Calculated properties

Q: What does r2SCAN+rVV10 give for a surface Si atom (bonded to 2 Si and Ge, and to O of the adsorbate; 0.7 Å below the adsorbate-free surface's top heavy atom) beside intact adsorbed iPrOH on clean, dimerized Si0.5Ge0.5(100) with p(2x2) dimer buckling (coverage 0.82 per nm²) (remark: one random arrangement of the alloy)?
A: The silicon–silicon bond length is 2.36 angstrom, the internuclear distance of the silicon-germanium bond is 2.50 angstrom and the distance from surface Si to the bonded O atom of the adsorbate is 1.89 angstrom.